Q: What does a collision-limit estimate on ωB97M-V//PBE0-D3(BJ) give for the gas-phase reaction Ru(EtCp)(dmpd) → Ru(dmpd) + EtCp (dmpd: 2,4-dimethylpentadienyl) (remark: not checked against measurements; unsure, as CCSD(T) disagrees)?
A: The log10 k_∞ (s⁻¹), upper bound, 200 °C is -36.2, the log10 k_∞ (s⁻¹), upper bound, 300 °C is -26.0 and the log10 k_∞ (s⁻¹), upper bound, 400 °C is -18.9.

Task: estimate the r2SCAN+rVV10 result for one NH3 molecule in Si₂₇C₁₈O₄₅H₅₄ supercell representing low-k OSG (SiCOH) with 2 terminal methyls per 3 Si (at the bottleneck of one simulation cell, centered 1.82 Å from the nearest atom of the unperturbed glass, shortest guest–host contact H···H 2.22 Å) (remark: the glass is a bond-switching model).
Answer: length of the jump through the saddle point 4.2 angstrom, largest net host-atom displacement for the hop across the barrier 1.0 angstrom, activation energy for that single hop out of the shallower well (coarser computational settings) 0.14 eV and ΔE‡ for that one hop from the deeper to the shallower site (coarser settings) 0.29 eV

Task: estimate the TASK result for a Si dangling bond (backed by two Si and one O) near the interface of ZrO2/SiO2 on Si(001) (0.6 Å into the Si from interface 1, the upper (001) face of Si against SiO2) (remark: one site in one model; the same calculation in HSE06 failed its lab check).
Answer: thermodynamic charge-state transition energy (+1/0) from the top of the silicon valence band 0.18 eV

Task: estimate the r²SCAN result for the jump of one host Lu atom into a neighboring Lu vacancy in Al3Lu (space group Pm-3m) (4.16 Å jump with fractional vector 1, 0, 0) (remark: not checked against measurements; another atom leaves its site on the way).
Answer: activation barrier for the jump 4.44 eV

Q: What does harmonic transition-state theory on r2SCAN+rVV10//rev-vdW-DF2 give for COOH* → CO* + OH* on Ir(211) (remark: the same calculation in rev-vdW-DF2 missed its lab check on barriers)?
A: The log10 of the forward rate coefficient in s⁻¹ at 200 °C is 8.9, the log10 of the forward rate coefficient in s⁻¹ at 300 °C is 9.7, the log10 of the forward rate coefficient in s⁻¹ at 400 °C is 10.3 and the log10 of the reverse rate constant in s⁻¹ at 300 °C, per site at unit coverages is -1.4.

Task: estimate the PBEsol result for the tetragonal P42/nmc phase of Hf₀.₅Zr₀.₅O₂ with Al on 6.25% of the cation sublattice, 1.56% of O sites vacant for charge compensation and a further 1.56% vacant without compensation (fully relaxed Hf₁₅Zr₁₅Al₂O₆₂ supercell, one special quasi-random structure) (remark: not checked against measurements).
Answer: smallest pseudocubic lattice constant 5.037 angstrom, length of the middle pseudocubic axis 5.039 angstrom and long-axis lattice parameter of the pseudocubic cell 5.148 angstrom

Q: What does r2SCAN-D4//ωB97X-D3(BJ) give for the gas-phase formation of WHCl₄ and SiHCl₃ from WCl₅ and SiH₂Cl₂ via ligand exchange (remark: not checked against measurements; strong spin-orbit coupling is left out)?
A: The enthalpy change of the reaction at 298 K is -3.0 kJ mol⁻¹.

Q: What does HSE06 on r2SCAN geometries give for an O atom (bonded to 2 Ga and 1 Zn at 1.81 to 1.92 Å) in low-density non-crystalline InGaZnO₄ (mass density 5.24 g/cm³) (quenched, defect-free, sample ID 5) (remark: such values missed their lab check; a learned potential made the glass)?
A: The oxygen-17 quadrupolar coupling C_Q is 5.79 MHz.

Q: What does transition-state theory on HSE06-D3(BJ)//r2SCAN+rVV10 give for the reaction [C2H3O2]* + Hf(MeCp)2Me2 → Me* + [C2H3O2]Hf(MeCp)2Me* (Hf(MeCp)2Me2 = dimethylbis(methylcyclopentadienyl)hafnium) at a full inhibitor layer of acetic acid (bound by AcOH + OH* → C2H3O2* + H2O; 6.7 per nm²) on amorphous HfO₂ with 6.7 OH per 100 Å² of surface (1.19 nm² slab cell, gas phase at 10 Pa) (remark: not checked against measurements; from a constrained structure, not a true saddle; one patch of a glass that a learned potential made; with estimated vibrations)?
A: The Arrhenius activation energy of the reaction from the adsorbed state at 250 °C is 2.12 eV, the log10 k_fwd (k_fwd in s⁻¹, adsorbed reactant) at 250 °C is -9.1 and the log10 of the site-normalized forward reaction rate in s⁻¹ at 250 °C, treating the reaction as irreversible is -16.1.

Q: What does ωB97X-D3(BJ) give for the reactant complex of the gas-phase ligand exchange Pt(MeCp)(CH3)3 + AlCl3 → Pt(MeCp)(CH3)2Cl + Al(CH3)Cl2 (singlet)?
A: The r(Al–C) for the bond made in the reaction is 2.35 angstrom and the bond order (Mayer) of the Al–C bond formed on going from reactants to products is 0.36.

Task: estimate the harmonic transition-state theory on r2SCAN+rVV10//rev-vdW-DF2 result for the reaction SiH3F* → SiH2F* + H* on Si-terminated Mo5Si3(110) (remark: the same calculation in rev-vdW-DF2 missed its lab check on barriers; the barrier may be too low, as DFT didn't follow the whole path; it probably has a faster way to split).
Answer: log10 of the forward rate coefficient in s⁻¹ at 200 °C 12.7, log10 of the forward rate coefficient in s⁻¹ at 300 °C 12.8, log10 of the forward rate coefficient in s⁻¹ at 400 °C 12.8, log10 of the reverse rate constant in s⁻¹ at 300 °C, per site at unit coverages 6.7 and log10 of the reactive uptake coefficient per gas-surface collision at T = 300 °C 0.0

Task: estimate the rev-vdW-DF2 result for the reaction Al(N(CH3)2)2(dmap)* → Al(N(CH3)2)(dmap)* + N(CH3)2* on Al/Ni-terminated NiAl(110) (dmap: 1-dimethylamino-2-propoxide) (remark: this method missed its lab check).
Answer: activation energy (E_a) relative to the adsorbed reactant state 0.51 eV and E_a,app (from the gas-phase reactant) -2.01 eV